crystal	system	method	remark	mean length of the C atom's bonds to the host (in the second atomic layer (a threefold site)) [Å]	average carbon–host bond distance in the fourth atomic layer [Å]	d_avg of the C–host bonds with C in atomic layer 6 [Å]
clean (2×2)-reconstructed InP(111)A surface	neutral C atom on P's site, 1.80 nm² cell	r²SCAN+rVV10	a carrier lies partly on the slab's underside	2.16	2.21	2.21